{"formula": "NTa₂", "sg": "P3̄1m, No. 162", "case": "chromium impurity atoms dissolved, chemical potentials bounded by the elemental phases or spontaneous vacancy formation, competing compounds not considered", "xc": "r2SCAN meta-GGA", "remark": "not checked against measurements", "Q_int (equilibrium, Ta-rich, from the most stable site) [eV]": 6.04, "Q_int (equilibrium, N-rich, from the most stable site) [eV]": 7.59}
{"formula": "Ti-doped 2H-MoS₂ (P63/mmc, 12.5% of Mo sites substituted, 2.3×10²¹ cm⁻³)", "case": "layered bulk, neutral dopants in a periodic supercell, undoped r2SCAN+rVV10 lattice parameters, without SOC", "xc": "LAK on r2SCAN+rVV10 geometries", "remark": "not checked against measurements", "doping-induced shift of the lowest level of the split conduction band edge [eV]": 0.115, "spectral weight carried by the lowest level arising from the conduction-band-edge splitting [%]": 67, "dopant-induced shift of the second-lowest CBM sublevel [eV]": 0.227, "spectral weight (split conduction band edge, 2nd-lowest level) [%]": 22}
{"formula": "the reaction Ni(Cp)* → Ni(cyclo[CCHCHCHCH])* + H* on Si-terminated NiSi2(111) precovered with 15.6 Ni per nm²", "case": "1.15 nm² cell", "xc": "rev-vdW-DF2", "remark": "this method missed its lab check on clean surfaces' barriers", "transition-state energy relative to the adsorbed reactant [eV]": 0.93, "reverse barrier height, Eb,rev, from products at infinite separation on the surface [eV]": 0.14}
{"formula": "complex of one oxygen vacancy and 2 fluorine atoms near the interface of Al₂O₃ on Ge(001)", "case": "0.4 Å into amorphous Al₂O₃ from interface 1, the upper Ge(001) face against Al₂O₃", "xc": "HSE06 hybrid DFT", "remark": "one site in one model; not checked against measurements", "ΔE_pass (molecular F₂ reference, EF at Ge midgap, negative if exothermic) [eV]": -7.06, "passivation reaction energy (negative if exothermic) from 2 HF, releasing H2 (Fermi level at mid-gap of Ge) [eV]": -1.25}
{"formula": "In-Ga-Zn oxide (amorphous, 2:1:2 metal atomic ratio)", "case": "O atom (of a hydroxyl; neighbours In at 2.10 Å (which has 5 O), In at 2.20 Å (6 O); H at 1.008 Å; 1.01 Å from the defect) at interstitial H (charge +1; as a hydroxyl; nearest metals Zn at 2.5 Å, In at 2.6 Å, In at 2.7 Å, Zn at 2.9 Å and In at 3.1 Å), broadened by 1 eV, energy scale aligned to the experimental peak of ZnO", "xc": "r2SCAN with half a core hole", "remark": "not checked against measurements; a learned potential made the glass", "O K-edge absorption cross section at the 1st of 4 peaks [Mb]": 0.81, "absolute height of the 2nd of 4 peaks in the oxygen K-edge absorption spectrum [Mb]": 0.74, "σ_peak (O K-edge XAS, peak 3 of 4) [Mb]": 1.39, "σ_abs at the 4th of 4 O K-edge maxima [Mb]": 0.70}
{"formula": "dissociation of adsorbed HCN into adsorbed CN and H on the Al/Ru-terminated RuAl(110) surface", "xc": "r2SCAN+rVV10//rev-vdW-DF2", "remark": "the same calculation in rev-vdW-DF2 missed its lab check; the slab's lower magnetic state isn't used", "transition-state energy relative to the adsorbed reactant [eV]": 1.03, "ETS − E(gas-phase reactant) [eV]": -1.56}
{"formula": "amorphous In-Zn mixed oxide with a molar In-to-Zn ratio of 1:2", "case": "O atom (neighbours Zn at 1.93 Å (which has 4 O), Zn at 1.96 Å (4 O), In at 2.17 Å (6 O), In at 2.35 Å (6 O)), pristine, quenched model 3", "xc": "r2SCAN meta-GGA", "remark": "not checked against measurements; a learned potential made the glass", "ΔEB(O 1s, initial state) with respect to the pristine-film O average [eV]": -0.16}
{"formula": "β-N₄Si₃", "case": "V_N-Al_Si associate, defect charge -1, Cs point symmetry", "xc": "RPBE at r2SCAN's lattice", "mean Al–N distance (defect Al to 3 N neighbours) [angstrom]": 1.884}
{"formula": "B₄Ta₃", "sg": "Immm, No. 71", "case": "(110) single crystal, transport along [11̄0], fully diffuse surface scattering (p = 0)", "xc": "r2SCAN + a Boltzmann size-effect model", "remark": "not checked against measurements; its bulk resistivity comes from a calculation that missed its lab check", "295 K resistivity of a 5 nm-thick film [μΩ cm]": 16.5, "295 K resistivity of a 10 nm-thick film [μΩ cm]": 12.8, "295 K resistivity of a 20 nm-thick film [μΩ cm]": 10.8}
{"formula": "solid Fe(tBu-dad)2", "case": "orthorhombic molecular crystal, Pnma (No. 62), Z = 4", "xc": "r2SCAN+rVV10//rev-vdW-DF2", "remark": "the same calculation in rev-vdW-DF2 missed its lab check on differences between like compounds", "static sublimation energy without vibrational contributions [kJ mol⁻¹]": 131.7, "enthalpy of sublimation at 298 K, estimated as the static sublimation energy minus 2RT [kJ mol⁻¹]": 126.7}
{"formula": "fragmentation of adsorbed SiH₃Cl into adsorbed SiH₃ and one chlorine adatom on the Si-terminated (111) face of C54 TiSi₂ precovered with iodine at an areal density of 5.9 atoms/nm²", "case": "surface cell area 1.36 nm²", "xc": "r2SCAN+rVV10//rev-vdW-DF2", "remark": "the same calculation in rev-vdW-DF2 missed its lab check on clean surfaces' barriers; the surface itself rearranges; the layer has a lower arrangement that the search missed; the path may rise further; only an estimate, as no saddle converged", "reverse barrier height, Eb,rev, from products at infinite separation on the surface [eV]": 0.82}
{"formula": "gaseous Fe(PF3)", "case": "name: (trifluorophosphine)iron", "xc": "binary-encounter-Bethe (BEB) theory on G0W0 levels//ωB97X-D3(BJ)", "remark": "not checked against measurements; a ground state's spin is unsure", "total electron-impact ionization cross section at 50 eV [Å²]": 9.51, "total electron-impact ionization cross section at 70 eV [Å²]": 10.5, "total electron-impact ionization cross section at 100 eV [Å²]": 10.8, "total electron-impact ionization cross section at 200 eV [Å²]": 9.60, "total electron-impact ionization cross section at 500 eV [Å²]": 6.33, "total electron-impact ionization cross section at 1000 eV [Å²]": 4.04}
{"formula": "H-decorated V_O near the interface of SiO₂ on Si₀.₇₅Ge₀.₂₅(001) strained to match Si", "case": "within non-crystalline SiO₂, 5.6 Å from interface no. 1", "xc": "r2SCAN meta-GGA", "remark": "one site in one model; shallow levels aren't counted", "equilibrium trap charge state with the Fermi level at Ev of Si₀.₇₅Ge₀.₂₅ [e]": 1, "stable charge state at the CBM of Si₀.₇₅Ge₀.₂₅ [e]": 0.00}
{"formula": "OOH adsorbed on (111)-oriented iridium after prior adsorption of 1.9 C₅H₅ groups per nm²", "case": "surface cell area 1.61 nm²", "xc": "r2SCAN+rVV10//rev-vdW-DF2", "remark": "the same calculation in rev-vdW-DF2 missed its lab check on clean surfaces; an adsorbed state may be short-lived; the layer has a lower arrangement that the search missed", "formation energy relative to H₂O(g) and H₂(g) [eV]": 3.04}
{"formula": "c-BN", "case": "V_B-Si_B associate, charge -2, Cs symmetry, atom: the defect's Si, with 4 N as neighbours", "xc": "RPBE at r2SCAN's lattice", "ωE (stiffest axis, all other atoms clamped) [1/cm]": 777}
{"formula": "elementary step Si₂Cl₆* → 2 SiCl₃* on a NbSi₂(101̄2) slab with Si termination and 6.5 CH₃/nm² precoverage", "case": "surface cell area 1.53 nm²", "xc": "rev-vdW-DF2", "remark": "this method missed its lab check on clean surfaces' barriers; the surface itself rearranges; the layer rearranges into a higher form than its reference, and a lower one may exist; may include a further rebuilding of the surface; the clean surface's value is doubtful; further bonds break past the saddle; it binds differently on the clean surface", "change in apparent activation energy relative to the clean surface, both measured from the gas phase [eV]": 1.49}